First-principles data

rev-vdW-DF2 gives the reaction Ni(EtCp)2* → Ni(cyclo[C(CHCH3)CHCHCHCH])(EtCp)* + H* on Ni/Si-terminated NiSi(111) precovered with 3.9 I per nm² (1.54 nm² of surface per periodic cell) (remark: this method missed its lab check on clean surfaces' barriers; the layer rearranges into a higher form than its reference, and a lower one may exist; any barrier to entering the layer is left out) an apparent activation barrier, referenced to the gas-phase reactant of -0.82 eV.
HSE06 on r2SCAN geometries gives a Ga atom (bonded to 4 O; 3.55 Å from the defect) at an O vacancy with one H 2.6 Å away (charge -1; as H on metal; the missing O was bonded to 2 In and 2 Zn; the metals nearest to the vacant site are In at 1.6 Å, In at 1.9 Å, Zn at 2.6 Å, Zn at 2.7 Å and Zn at 2.9 Å) in amorphous 5:1:6 indium-gallium-zinc oxide (remark: such values missed their lab check; a learned potential made the glass; it may ionize in a larger cell; metals trap two of the electrons, and in HSE06 such forms are almost never as stable as charge +1) a NQCC C_Q for Ga-71 of -12.3 MHz.
rev-vdW-DF2//r2SCAN+rVV10 predicts that the etch step (*Ge)(*Si)SiCl2 + Cl(g) → (*Ge)SiCl3 + *Si• (Cl• breaking the Si-Si back bond; once the site has reacted with 1 Cl2) on Si0.5Ge0.5(100)-(2×1), with one Cl on each dimer atom (1.22 nm² cell) (remark: not checked against measurements; includes the strain of a crowded layer; one random arrangement of the alloy; the path was followed in a higher electronic state; without the halogen atom's spin-orbit coupling) has a reaction energy from the separated reactants to the product of -2.37 eV.
rev-vdW-DF2//r2SCAN+rVV10 gives the etch step (*Ge)(*GeH)2Ge(OH) + H2O(g) + NH3(g) → (*Ge)(*GeH)Ge(OH)2 + *GeH2 + NH3(g) (H2O breaking the Ge-Ge chain bond, with NH3 as the proton's relay) on H-terminated Ge(110) (one H per surface Ge atom) (computational cell spanning 1.36 nm² in the surface plane) (remark: not checked against measurements) a coadsorption energy E_coads of both reactant molecules (negative = bound) of -0.83 eV, a ΣE(isolated products) − ΣE(isolated reactants) of 0.98 eV, a reaction energy from separated reactants to adsorbed products of 0.79 eV and an E_des of the gaseous product of 0.19 eV.
binary-encounter-Bethe (BEB) theory on G0W0 levels//ωB97X-D3(BJ) gives gaseous Cu(nacnac)(SMe2) (name: (dimethyl sulfide)(N,N'-dimethyl-2,4-pentanediiminato)copper) (remark: not checked against measurements) a total ionisation cross section σ_ion for 50 eV electrons of 36.7 Å², a total ionisation cross section σ_ion for 70 eV electrons of 39.1 Å², a total ionisation cross section σ_ion for 100 eV electrons of 38.5 Å², a total ionisation cross section σ_ion for 200 eV electrons of 31.6 Å², a total ionisation cross section σ_ion for 500 eV electrons of 19.3 Å² and a total ionisation cross section σ_ion for 1000 eV electrons of 11.9 Å².
HSE06-D3(BJ)//r2SCAN+rVV10 predicts that the reaction GeH3C4H9(g) → GeH2C4H9* + H* (dissociative adsorption; GeH2C4H9 goes to the Si adatom and H to the Si rest atom) at an adatom and the nearest rest atom (bare Si and bare Si) on clean Si(111) 2×2 surface with Si adatoms (cell cross-section 1.54 nm² parallel to the surface) (remark: r2SCAN+rVV10 missed its lab check on barriers; a barrierless path may exist; a lower path may exist) has an Ea from the adsorbed state of 0.83 eV, a transition-state energy relative to the separated reactants of 0.13 eV, a reverse activation energy of 2.56 eV and an energetic span δE, max(Ej − Ei) with state j after state i of 0.83 eV.
ωB97M-V/SMD//B3LYP-D4 predicts that the aqueous reaction of HF with SiF3–NHSiH3 (a molecular model of silicon nitride) to cleave the Si–N linkage (no explicit water beyond the model, etchant concentration 1 mol·L⁻¹, associative mechanism) (remark: this method missed its lab check; no saddle was found, so a constrained structure stands in for it) has an Eel(TS2, Si–N cleavage) − Eel(separated reactants) of -46.0 kJ/mol.
DFT-PBEsol gives the band of the S-H stretch of hydrogen-bonded SH2 bonded to Zn (the lower in wavenumber of 2 such; one mode per cell) on H2S/zb-ZnS(110) (one molecule per top-layer Zn, 1/3 dissociated into SH and H) (cell covering 1.2 square nanometres) (remark: not checked against measurements) an IIR per cell (E ⊥ surface) of 0.6 km/mol.
ωB97X-D3(BJ) predicts that the reactant complex of the gas-phase protolysis Cu(dmap)2 + CH3CH(CH3)OH → Cu(CH3CH(CH3)O)(dmap) + Hdmap (doublet; Hdmap: 1-dimethylamino-2-propanol, dmap: 1-dimethylamino-2-propoxide) has a d(H–O) for the bond formed by the reaction of 1.69 Å and a hydrogen-oxygen bond order from Mayer analysis for the bond that the reaction forms of 0.11.
LAK on r2SCAN geometries predicts that a Ga atom (with a share of the trapped electrons; neighbours O at 1.88, 1.90 and 1.97 Å; nearest metal Ga at 2.49 Å; 1.21 Å from the defect) at an O vacancy (charge 0; the missing O was bonded to 3 Ga; nearest metals Ga at 1.2 Å, Ga at 1.7 Å, Ga at 2.6 Å, Ga at 3.1 Å and Ga at 3.1 Å) in amorphous Ga-Zn-O with Ga:Zn = 5:1 (remark: such values missed their lab check; a learned potential made the glass; includes a lasting rearrangement of the glass) has a NQCC C_Q for Ga-71 of 27.1 MHz and a quadrupolar asymmetry of 0.77.
DFT-r2SCAN predicts that MoP [P-6m2] (WC-type structure, in tension along [0001], other stresses relaxed) has a minimum phonon frequency over q-points commensurate with a small supercell at a tensile strain of 12.5% (excluding acoustic modes at Γ, imaginary given as negative) of 2.95 THz and a minimum phonon frequency over q-points commensurate with a small supercell at a tensile strain of 15% (excluding acoustic modes at Γ, imaginary given as negative) of 0.91 THz.
PBEsol on r2SCAN geometries gives niobium diffusing by the vacancy mechanism in IrSi [Pnma] (substitutional on the Ir site, paired with an Ir vacancy, b < a < c setting) (remark: not checked against measurements; an upper bound; activation energies built on it missed their lab check) a migration energy along [010] of 3.02 eV, an upper limit of the migration energy within the (001) plane of 3.43 eV, an Em (3D), upper bound of 3.69 eV and a highest saddle-point energy for solute jumps, relative to the most stable solute–vacancy pair of 2.99 eV.
r2SCAN ΔSCF on r2SCAN+rVV10 geometries predicts that a C atom (in C3H7AlO; bonded to 3 H and C; one of 2 alike) of the adsorbed product of the step O-H* + O-AlMe(OiPr)* → (O)2Al(OiPr)* + CH4 (earlier: AlMe2(OiPr) monomer binds at O-H and loses Me as CH4) on hydroxylated hexagonal La2O3(0001) surface at a coverage of 10.0 OH nm⁻² (surface coverage 0.83 nm⁻²) (remark: its lab check passed, but had no case like this; one of several forms of this termination; the surface is metastable, as it has a lower form; the product may have lower forms; a little less sure, as it converged slowly) has a BE(C 1s) relative to E_vac of the surface prior to adsorption (single-line experimental calibration) of 289.16 eV.
rev-vdW-DF2 predicts that the reaction HCOOH* + Br* → HCOO* + HBr* on W(110) (remark: this method missed its lab check) has a transition-state energy relative to the separately adsorbed reactants of 1.46 eV.
r2SCAN on HSE06 geometries predicts that Ag on Hf's site in HfZrO4 [Pc] (polar orthorhombic phase, Hf and Zr in alternate (001) planes, charge 0, spin 1/2, about C1 symmetry, nucleus: Zr with 7 O at 2.09 to 2.26 Å, 2.09 Å from the atom with the most spin) (remark: hardly checked against measurements for such a metal; the isotropic part lacks core polarization; in a test radical the isotropic part was over 25% off the all-electron value) has an axial hyperfine parameter b of ⁹¹Zr (defined by A∥ = a + 2b) of -0.74 MHz.
optB88-vdW//rev-vdW-DF2 gives RuCl4* dissociation to RuCl3* + Cl* on the Ru/Si termination of CsCl-type RuSi(110), Si-precovered at 14.4 nm⁻² (0.97 nm² of surface per periodic cell) (remark: the same calculation in rev-vdW-DF2 missed its lab check on clean surfaces' barriers; the surface itself rearranges; the layer rearranges into a higher form than its reference, and a lower one may exist; an adsorbed state may be short-lived; no saddle was found on the path; further bonds break past the saddle) a peak energy of the proposed pathway relative to the adsorbed products at infinite separation of 4.71 eV.
DFT-r2SCAN gives a Zn atom (bonded to 4 O; 3.02 Å from the defect) at an O vacancy (charge 0; the missing O was bonded to 1 Ga and 3 Zn; nearest metals Zn at 1.6 Å, Ga at 1.6 Å, Zn at 1.8 Å, Ga at 3.0 Å and Zn at 3.0 Å) in amorphous Ga-Zn oxide (Ga:Zn = 1:1) (remark: such values missed their lab check; a learned potential made the glass) a ⁶⁷Zn C_Q of 23.5 MHz and a quadrupolar asymmetry of 0.67.
rev-vdW-DF2 gives the band of the symmetric Mo-F stretch of F bonded to Mo (mixed with the Al-O stretch of OH bonded to two Al; bend of OH bonded to two Al; one mode per cell) at the reacting site before the step O-H* + O-MoF5* → (O)2MoF4* + HF (earlier: MoF6 binds at O-H and loses F as HF) on α-Al2O3(0001) (hydroxylated, bridging OH: 15.3 nm⁻²) (cell covering 1.4 square nanometres) (remark: not checked against measurements; less sure, as it couples to atoms that were held) an IIR per cell (E ⊥ surface) of 17 km/mol.
HSE06 on r2SCAN geometries gives an O atom (bonded to 3 In; 3.79 Å from the defect) at interstitial H (charge +1; as a hydroxyl; nearest metals In at 2.6 Å, In at 2.7 Å, In at 2.7 Å, In at 2.8 Å and In at 2.8 Å) in amorphous In-Zn-O with In:Zn = 5:1 (remark: such values missed their lab check; a learned potential made the glass) a ¹⁷O C_Q of 6.13 MHz.
PBEsol with a finer k-mesh on r2SCAN+rVV10 geometries gives the Ru/o-HfO2/Ru stack in short circuit ((111)-oriented Pca2_1 film, (0001)-oriented metal) (6 cation planes thick, hcp Ru strained to fit the film, abrupt single-domain model, polarization counted from cubic fluorite, with 1/2 O added and 1/2 H added for each outermost cation at its top interface, polarized toward the top interface) (remark: the same calculation in HSE06 missed its lab check) a Φn (P pointing away from the interface) of 1.87 eV, an EC − EF at the interface that the polarisation points towards of 2.06 eV, a p-type Schottky barrier with polarisation pointing away from the interface of 2.52 eV and a hole barrier Φh at the interface with positive bound polarization charge of 2.33 eV.
binary-encounter-Bethe (BEB) theory on G0W0 levels//ωB97X-D3(BJ) predicts that gaseous SiEt2 (name: diethylsilicon) (remark: not checked against measurements) has a total ionisation cross section σ_ion for 10 eV electrons of 0.556 Å², a total ionisation cross section σ_ion for 12 eV electrons of 1.34 Å², a total ionisation cross section σ_ion for 15 eV electrons of 3.15 Å², a total ionisation cross section σ_ion for 20 eV electrons of 7.03 Å², a total ionisation cross section σ_ion for 30 eV electrons of 12.3 Å² and a total ionisation cross section σ_ion for 50 eV electrons of 16.0 Å².
r2SCAN+rVV10 gives vacancy-compensated Cr-doped HfO2 in the antipolar Pbca structure, 12.5% Cr on cation sites, 3.12% V_O on O sites (fully relaxed, single Hf28Cr4O62 SQS) a volume/cation of 32.35 Å^3 and a total spin magnetic moment per cell, from a ferromagnetic starting configuration of 12 μ_B.
DFT-HSE06 gives Al on Hf's site near the interface of amorphous HfO2 on amorphous Al2O3 (5.5 Å into the amorphous HfO2 from interface 2, at a site bonded to 6 O) (remark: one site in one model; involves a charge at which the stack's own anions bond to each other; this method missed its lab check) an effective electron correlation energy, U_eff, of the defect in charge state 0 of -0.59 eV.
r2SCAN on r2SCAN+rVV10 geometries gives a surface Zr atom (bonded to 6 O, and to N of the adsorbate; 1.4 Å below the adsorbate-free surface's top heavy atom; one of 2 alike) beside intact adsorbed benzotriazole on bare monoclinic ZrO2(-111) (coverage 0.75 per nm²) a Bader charge on Zr in the ground state of 2.63 e, an atoms-in-molecules (AIM) charge on Zr with the core vacancy present and its charge counted of 2.68 e and a full span of initial-state Zr 3d5/2 XPS shifts within the set of like atoms (highest − lowest) of 0.10 eV.
DFT-r2SCAN gives fluorine at an interstitial site complexed with a sulfur-on-carbon substitution in 4H-SiC (polytype 4H, defect charge +1, C position with 4-fold Si coordination at 1.88-1.90 Å) (remark: such values missed their lab check; the frozen core may make Si's shifts 10 to 20% too large) an initial-state ΔBE(Si 2p) vs. defect-free crystal (single atom at r = 1.8 Å from defect center) of 1.13 eV, an initial-state chemical shift of the Si 2p binding energy with respect to the defect-free host, averaged over 2 atoms located 2.2 Å from the center of the defect of 1.02 eV, an initial-state chemical shift of the Si 2p binding energy with respect to the defect-free host, averaged over 2 atoms located 2.8 Å from the center of the defect of 0.56 eV, an initial-state ΔBE(Si 2p) vs. defect-free crystal (single atom at r = 3.0 Å from defect center) of 0.46 eV and an initial-state ΔBE(Si 2p) vs. defect-free crystal (single atom at r = 3.2 Å from defect center) of 0.88 eV.
PBE0-D3(BJ)//ωB97X-D3(BJ) predicts that the product complex of the gas-phase ligand exchange Cu(dmap)2 + Zn(C2H5)2 → Cu(C2H5)(dmap) + Zn(C2H5)(dmap) (doublet; dmap: 1-dimethylamino-2-propoxide) (remark: not checked against measurements) has an enthalpy relative to the separated reactants at 298 K of -111.9 kJ/mol.
DFT-r2SCAN predicts that interstitial O in non-crystalline InGaZnO4 (at a site where it rests at charge 0 as a peroxide ion, with O bonded to In at 2.22 Å, and O bonded to Ga at 1.92 Å, Ga at 2.08 Å, In at 2.39 Å) (remark: a learned potential made the glass; not checked against measurements, and a related check on crystals missed; a single hole may be bound too weakly; one site in one model; a lower form exists; includes a lasting rearrangement of the glass) has a (-2/-1) double acceptor level below the conduction band of 0.99 eV and a (-2/-1) double acceptor level above the valence band of 0.55 eV.
RPBE//rev-vdW-DF2 gives CH3C(O)O* → CH2C(O)O* + H* on Pt(111) an intrinsic activation energy of the surface step, from the adsorbed reactant of 1.87 eV.
RPBE//rev-vdW-DF2 gives the reaction Zr(CH3O)(MeCp)2(CH3)* + H* → Zr(CH3O)(MeCp)(CH3)* + MeCpH* on Al-terminated D023-ZrAl3(110) (MeCpH: 1-methylcyclopentadiene) (remark: this method puts whole depositions too far uphill) a reaction energy with each species adsorbed separately of -0.22 eV.
PBEsol ΔSCF on r2SCAN geometries predicts that an arsenic-site vacancy complexed with a sulfur-on-arsenic substitution in CuAu-type In0.5Ga0.5As (In and Ga in alternate (001) planes (the real alloy is mostly random), charge 0, atom: In with 1 Ga at 2.71 Å, 2 As at 2.79 to 2.80 Å and 1 In at 2.92 Å, part of the defect) (remark: such values missed their lab check, which had only other elements; one k-point can split like atoms by about 0.3 eV) has an In 3d core-electron binding energy shift (ΔCEBE) relative to the pristine lattice of -0.19 eV.
r2SCAN+rVV10 predicts that the band of the Si-N stretch of NH bonded to Ru and Si (one mode per cell) at the reacting site after the step N-H* + RuCp2 → N-Ru(C5H5)* + CpH on β-Si3N4(0001) with 6.0 NH2 and 6.0 NH per nm² (1.5 nm² cell) (remark: not checked against measurements; the product may have lower forms) has an IIR per cell (E ⊥ surface) of 46 km/mol.
PBEsol on HSE06 geometries predicts that an O vacancy with added H (charge +3; 3.4 Å into the amorphous Al2O3 from the interface; nearest its centre are H at 0.0 Å, O at 1.0 Å and O at 1.5 Å) in a stack of amorphous Al2O3 film on amorphous InGaZnO4 (remark: atoms' shifts narrowly missed their lab check; one small model of the interface; includes a wider rearrangement of the stack; atoms move off their sites; the passivant doesn't stay bonded at the defect) has an O 1s ΔBE due to the defect (initial state, single atom, r = 1.0 Å from the defect centre) of 1.22 eV, an O 1s ΔBE due to the defect (initial state, single atom, r = 1.5 Å from the defect centre) of 0.93 eV, an Al 2p ΔBE due to the defect (initial state, single atom, r = 2.3 Å from the defect centre) of 0.67 eV, an Al 2p ΔBE due to the defect (initial state, single atom, r = 2.4 Å from the defect centre) of 0.43 eV, an O 1s ΔBE due to the defect (initial state, single atom, r = 2.6 Å from the defect centre) of 0.36 eV and an Al 2p ΔBE due to the defect (initial state, single atom, r = 2.6 Å from the defect centre) of 0.61 eV.